Simulation summary

Ga1 N1, Sn<sub>Ga</sub>–V<sub>Ga</sub> complex, charge -1, spin 1/2, about C1 symmetry, nucleus: Ga with 4 N at 1.92 to 1.95 Å, 1.93 Å from the atom with the most spin
functional: DFT-HSE06
⁶⁹Ga quadrupolar coupling constant C<sub>Q</sub>: -14.2 MHz
asymmetry parameter η: 0.61
net unpaired spin inside the atomic Voronoi polyhedron: -0.003 electrons
net s-electron spin within the atom's projector augmented-wave sphere: -0.005 electrons
spin-up minus spin-down p occupation in the atom's PAW sphere: -0.011 electrons
d-orbital spin population in the atom's PAW sphere: 0.011 electrons

beta-Ga<sub>2</sub>O<sub>3</sub>, Mg<sub>Ga</sub>–H<sub>i</sub> complex, charge +1, spin 1/2, on the Ga site with 6 O at a mean 2.00 Å, about C1 symmetry, nucleus: Ga with 4 O at 1.80 to 1.92 Å, 1.92 Å from the atom with the most spin
functional: r2SCAN on HSE06 geometries
⁶⁹Ga quadrupolar coupling constant C<sub>Q</sub>: 28.5 MHz
net unpaired spin inside the atomic Voronoi polyhedron: -0.006 electrons

Ga1 In1 O4 Zn1 (space group No. 10), Hf<sub>In</sub>–O<sub>i</sub> complex, Ga and Zn ordered in rows, charge 0, spin 1/2, on the In site with 6 O at a mean 2.19 Å, about Cs symmetry, nucleus: Ga with 5 O at 1.87 to 2.16 Å, 4.45 Å from the atom with the most spin, mean of 2 alike
functional: DFT-HSE06
remark: this charge is never the stable one
⁶⁹Ga quadrupolar coupling constant C<sub>Q</sub>: 10.9 MHz
asymmetry parameter η: 0.14
net unpaired spin inside the atomic Voronoi polyhedron: 0.000 electrons